{"compound": "In1 La2 Si2", "space_group": "Pbam", "system": "r2SCAN-optimized geometry with lattice parameters c < a < b", "method": "HSE06 hybrid DFT", "resistivity–mean free path product for transport along a, constant-λ approximation [×10⁻¹⁶ Ω m²]": 62.6, "b-axis ρ₀λ figure of merit in the constant-mean-free-path approximation [×10⁻¹⁶ Ω m²]": 46.7, "ρλ along the c axis at constant λ [×10⁻¹⁶ Ω m²]": 18.5, "ρλ (constant λ, from direction-averaged σ) [×10⁻¹⁶ Ω m²]": 32.8}
{"compound": "dissociation of cyclo[CH(SiH3)CHCHCHCH]* into cyclo[CH(SiH2)CHCHCHCH]* and H* on the Si-terminated IrSi(011) surface (axes b < a < c)", "method": "RPBE//rev-vdW-DF2", "remark": "not checked against measurements", "reaction energy E_rxn, non-interacting separate adsorbates [eV]": -1.01}
{"compound": "Pt(CH3)(cod) adsorbed on Si-terminated PtSi(011) (axes b < a < c)", "system": "cod: 1,5-cyclooctadiene", "method": "optB88-vdW//rev-vdW-DF2", "remark": "the same calculation in rev-vdW-DF2 missed its lab check", "E_f [reference phases: Pt(s), CH4(g), H2(g)] [eV]": 6.95}
{"compound": "Al1 Ir1", "space_group": "Pm-3m", "system": "Cl_i center, HCl and H2 partial pressures of 1 bar each, compound formation neglected", "method": "RPBE on rescaled r²SCAN geometries", "remark": "not checked against measurements; the real crystal is probably full of vacancies, unlike this ideal one; the small cell strains the interstitial, raising its energy", "log₁₀ solubility of Cl (Cl/host atomic ratio) at 100 °C": -124.9, "log₁₀ solubility of Cl (Cl/host atomic ratio) at 400 °C": -71.4, "log₁₀ solubility of Cl (Cl/host atomic ratio) at 800 °C": -46.5}
{"compound": "a-InGaZnO4 obtained at a quenching rate of 3 K ps⁻¹", "system": "Zn atom (bonded to 5 O at 2.00 to 2.12 Å), sample 1, generated by quenching, no defect introduced", "method": "r2SCAN meta-GGA", "remark": "such values missed their lab check; a learned potential made the glass; the sign means little, as η is near 1", "⁶⁷Zn quadrupolar coupling constant C_Q [MHz]": -13.9, "asymmetry parameter of the nuclear quadrupole interaction": 0.99}
{"compound": "β-Ga2O3 (C2/m) with 2.78% Cl occupancy of the O sublattice (N_Cl = 1.6×10²¹ cm⁻³)", "system": "periodic supercell, dopant charge state q = 0, site next to 3 Ga (1 on tetrahedral sites), undoped r2SCAN cell parameters, site point group m, SOC not included", "method": "LAK on r²SCAN geometries", "remark": "the same calculation in HSE06 missed its lab check", "theoretical dopant-induced band-gap change ΔE_g between host-derived band edges [eV]": 0.013}
{"compound": "Si vacancy near the interface of HfO2/SiO2 on Si0.75Ge0.25(001) strained to Si", "system": "1.7 Å into the Si0.75Ge0.25 from interface 1, the upper (001) face of Si0.75Ge0.25 against SiO2, at a site bonded to 1 Ge + 3 Si", "method": "HSE06 hybrid DFT", "remark": "one site in one model", "total spin magnetisation in charge state +1 [μB]": 1, "minimum Si-Ge distance across the vacancy (q = +1) [Å]": 2.83, "max. Hirshfeld spin per atom (Si, q = +1) [μB]": 0.49}
{"compound": "SiO2(101) surface (α-cristobalite) bearing 4.9 OH/nm² as single silanols", "system": "reaction O-Hf(C5H5)(NMe2)2* + O3 → O-Hf(NMe2)2(C5H5O3)* (oxidant's insertion; following O-H* + HfCp(NMe2)3 → O-Hf(C5H5)(NMe2)2* + HNMe2; the grafted Hf is bonded to one O of the surface), slab model with a 1.63 nm² lateral cell", "method": "RPBE//r²SCAN+rVV10", "remark": "not checked against measurements; a lower path may exist; a spin crossing wasn't calculated; an electron probably moves on adsorption; its electronic state is in doubt; one determinant describes ozone poorly; the surface has already gained unpaired spins", "activation barrier from the adsorbed state [eV]": 0.69}
{"compound": "bare Mo(110)", "system": "Mo(C6H6)2 adsorbed on a full inhibitor layer of bis(dimethylamino)dimethylsilane (bound by SiMe2(NMe2)2 → SiC6H17N2* + ½ H2; 2.0 per nm²), less one molecule per cell,, 1.54 nm² cell, gas at 10 Pa", "method": "transition-state theory on optB88-vdW//r²SCAN+rVV10", "remark": "not checked against measurements; a structure isn't fully relaxed; its electronic state is in doubt; the inhibitors move aside, over an unknown barrier; with estimated vibrations", "log10 of the fractional coverage of physisorbed or chemisorbed intact molecules in equilibrium with the gas at 250 °C, not counting reactions": 0.0}
{"compound": "gaseous Mo(NtBu)H", "system": "name: (tert-butylimido)hydridomolybdenum", "method": "ωB97M-V//ωB97X-D3(BJ)", "remark": "not checked against measurements; a ground state's spin is unsure", "adiabatic electron affinity (EA_a) [eV]": 0.91, "vertical detachment energy (VDE) of the anion [eV]": 0.94}
{"compound": "isolated neutral Ar–Nb atom pair", "system": "lowest state found, referenced to the free atoms", "method": "scalar-relativistic Hartree-Fock", "remark": "not checked against measurements", "E_int at R = 0.6 Å [eV]": 790.6, "E_int at R = 0.7 Å [eV]": 493.4, "E_int at R = 0.8 Å [eV]": 315.8, "E_int at R = 0.9 Å [eV]": 203.5, "E_int at R = 1 Å [eV]": 133.9, "E_int at R = 1.1 Å [eV]": 90.13}
{"compound": "Ge-doped monoclinic Hf0.5Zr0.5O2 (P21/c) with 6.25% of cation sites substituted", "system": "epitaxial constraint: polar phase (111), biaxial strain +1%, orientation of lowest energy for this phase, 1 SQS, Hf15Zr15Ge2O64", "method": "r²SCAN+rVV10", "remark": "the monoclinic phase is strongly distorted", "average QTAIM atomic charge of Ge [e]": 2.51, "average QTAIM atomic charge of Hf [e]": 2.73, "average QTAIM atomic charge of Zr [e]": 2.69, "average QTAIM atomic charge of O [e]": -1.35}